Simulation summary

When MnCoPd (I4mm) is calculated with PET-OMat-S (machine-learned potential), the wavenumber of the lowest-lying optical phonon at the Brillouin zone centre (negative if imaginary) is 145.5 cm^-1.
We ran DFT-PBEsol on Li8VO6 (#148) (external pressure of 2.5 GPa) and found that its electronic DOS in a window of about ±0.4 eV centered on the Fermi energy is 0.260 states/eV per atom, its spin polarization P close to the Fermi level is 99.02 % and its highest spin magnetic moment among all atomic sites is 0.954 Bohr magnetons.
We ran PBE+D3 on CaCd2P2 (#164) (external pressure of 1.5 GPa) and found that its hole effective mass mh* harmonically averaged over directions is 0.193 m₀.
When Ti3TaSi8 (C222) is calculated with DFT (LDA), the ΔHf is -0.7 eV per atom.